Simulation summary

Ir(C2H4)2Cp adsorbed on Ir(111) precovered with 1.9 (Cp) per nm², 1.61 nm² cell
functional: rev-vdW-DF2
remark: this method missed its lab check on clean surfaces; the layer has a lower arrangement that the search missed; it binds differently on the clean surface
change in adsorption energy from the clean surface (positive if weaker): 0.07 eV

(CH$_{3}$)$_{3}$CNH$_{2}$* on hfac-precovered Rh(111) (1.3 hfac/nm²), 1.57 nm² cell, hfac: hexafluoroacetylacetonate
functional: r2SCAN+rVV10//rev-vdW-DF2
remark: the same calculation in rev-vdW-DF2 missed its lab check on clean surfaces; the slab's lower magnetic state isn't used; the clean surface's cell may differ in width
change in adsorption energy from the clean surface (positive if weaker): -0.45 eV

CH$_{3}$CH$_{2}$I/Ru(0001) (methylcyclopentadienyl precoverage 1.9 nm⁻²), 1.59 nm² cell
functional: rev-vdW-DF2
remark: this method missed its lab check on clean surfaces; the clean surface's cell may differ in width
change in adsorption energy from the clean surface (positive if weaker): 0.23 eV

BH$_{2}$ adsorbate on the Mo(110) slab with a pre-existing adlayer of 2.3 Cp rings/nm², 1.75 nm² cell
functional: r2SCAN+rVV10//rev-vdW-DF2
remark: the same calculation in rev-vdW-DF2 missed its lab check on clean surfaces; the clean surface's cell may differ in width
change in adsorption energy from the clean surface (positive if weaker): -0.12 eV